DFT results

GGA-PBE gives ZnSnCTe (space group I212121) (+2% biaxial strain in the (001) plane, other dimensions held) an energy relative to the unstrained cell of 8.147 meV/atom and a mean in-plane stress, positive in tension of 2.834 GPa.
GGA-PBEsol gives copper indium aluminum oxide (Cu2InAlO4) (space group P2/m, no. 10) a hole mass (harmonic mean over directions) of 1.167 m_e.
LDA gives TiSi7C8 (space group P3m1, no. 156) a volume of 10 Å³ per atom.
PBE+U predicts that lanthanum ruthenium vanadium oxide (La2RuVO6) (space group P4/mmm, no. 123) has a density of states within about 0.2 eV of the Fermi level of 0.381 states/eV per atom, a spin polarisation near the Fermi level of 68.15 % and a largest spin moment on one atom of 1.537 μB.